Task: estimate the DD-r2SCAN result for Ga on Zr's site in monoclinic ZrO2 (P21/c) (net spin 2 μB at charge +1 and 1 μB at charge 0, in a metastable form at charge +1) (remark: the same atoms are lower as another defect; the host also self-traps holes; from an extrapolated curve; such barriers missed their lab check, and real ones can be far lower).
Answer: classical thermal barrier for hole capture from the 1D configuration-coordinate model, starting charge state 0 0.01 eV and Marcus barrier for hole capture in charge state 0 0.03 eV

Q: What does HSE06 give for the Va_Ga–H_i center in gallium arsenide (net spin moment: 1 μB for charge -1, 0 μB for charge -2) (remark: such barriers missed their lab check, and real ones can be far lower)?
A: The ΔEb for electron capture, q = -1 (classical, from potential energy curves along the configuration coordinate) is 0.75 eV, the activation barrier for capture of an electron at charge -1, Marcus model is 1.12 eV and the Marcus barrier for hole capture in charge state -2 is 0.20 eV.

Task: estimate the r2SCAN result for Si on Al's site in α-Al2O3 (R-3c) (net spin 1 μB at charge 0 and 0 μB at charge -1, in a metastable form at charge 0) (remark: it has rearranged away from the named sites; one charge is never the lowest (negative U); such barriers missed their lab check, and real ones can be far lower).
Answer: ΔEb for electron capture, q = 0 (classical, from potential energy curves along the configuration coordinate) 0.00 eV, activation barrier for capture of an electron at charge 0, Marcus model 0.00 eV, classical thermal barrier for hole capture from the 1D configuration-coordinate model, starting charge state -1 1.80 eV and Marcus barrier for hole capture in charge state -1 1.23 eV

Q: What does HISS give for a Zn_In center in bixbyite indium oxide (at the In site with 6 O neighbors (average distance 2.19 Å), spin moment 1 μB in the 0 charge state and 0 μB in the -1 charge state, with the 0 charge state in a metastable structure) (remark: the same atoms are lower as another defect; the carrier changes its orbital on the way; the host also self-traps holes; from an extrapolated curve; such barriers missed their lab check, and real ones can be far lower)?
A: The classical thermal barrier for hole capture from the 1D configuration-coordinate model, starting charge state -1 is 0.01 eV.